Within LDA, PbB<sub>2</sub>SiO<sub>6</sub> in R-3, rhombohedral (remark: doubtful) is found to have a directionally averaged hole effective mass (harmonic mean) of 1.482 m_0. Within GGA-PBEsol, RbLi2CuSe2 in I4mm is found to have a directionally averaged hole effective mass (harmonic mean) of 0.949 m_0, a stiffness matrix element C11 of 43.29 GPa, a stiffness matrix element C12 of 10.59 GPa, a stiffness matrix element C13 of 21.56 GPa and a stiffness matrix element C33 of 57.72 GPa. Within r²SCAN, CaHg<sub>2</sub>Cd<sub>2</sub>S<sub>5</sub> in Imm2, orthorhombic is found to have a directionally averaged hole effective mass (harmonic mean) of 0.924 m_0. ordered In<sub>0.25</sub>Ga<sub>0.5</sub>Al<sub>0.25</sub>Sb in P-42m, tetragonal was studied in r2SCAN+rVV10, where its directionally averaged hole effective mass (harmonic mean) equals 0.094 m_0. NaScTi<sub>2</sub>O<sub>6</sub> in R3, rhombohedral was studied in GGA-PBEsol (remark: doubtful), where its directionally averaged hole effective mass (harmonic mean) equals 2.439 m_0. In<sub>2</sub>WO<sub>6</sub> in P-31m, trigonal was studied in r²SCAN (remark: doubtful), where its directionally averaged hole effective mass (harmonic mean) equals 1.259 m_0. RbHI<sub>2</sub> in I4/mcm, tetragonal was studied in HSE06 (remark: doubtful), where its directionally averaged hole effective mass (harmonic mean) equals 0.937 m_0. In<sub>5</sub>GaNP<sub>4</sub>As in R3, rhombohedral was studied in r²SCAN, where its directionally averaged hole effective mass (harmonic mean) equals 0.149 m_0, its highest zone-center phonon frequency of the computed cell equals 479.6 cm^-1 and its excess enthalpy over a mechanical mixture of R3 In<sub>6</sub>NP<sub>4</sub>As and R3 Ga<sub>6</sub>NP<sub>4</sub>As equals -16.93 meV per atom. Within optB86b-vdW, Zn<sub>6</sub>SeTe<sub>5</sub> in P-4m2, tetragonal is found to have a directionally averaged hole effective mass (harmonic mean) of 0.199 m_0. Within r²SCAN, Ba<sub>2</sub>Sb<sub>2</sub>O<sub>5</sub> in P2<sub>1</sub>/c, monoclinic (remark: doubtful) is found to have a directionally averaged hole effective mass (harmonic mean) of 1.333 m_0. Within vdW-DF-cx, CsMgZnBO3Br2 in R3 (remark: doubtful) is found to have a directionally averaged hole effective mass (harmonic mean) of 2.357 m_0. ordered Cs<sub>0.5</sub>Rb<sub>0.5</sub>SnF<sub>3</sub> in Amm2, orthorhombic was studied in TASK, where its directionally averaged hole effective mass (harmonic mean) equals 0.804 m_0.